a-HfO$_2$ (6.7 F/nm²), Cl atom (bonded to Zr) of intact adsorbed ZrCl4, coverage 0.84 per nm² / PBEsol ΔSCF on r²SCAN+rVV10 geometries (remark: its lab check passed, but had no case like this; one small patch, and a learned potential made the glass; the surface is metastable, as it has a lower form; a bond of the surface opens) / Cl 2p3/2 binding energy (referenced to the vacuum level of the adsorbate-free surface, calibrated to one measured line): 204.72 eV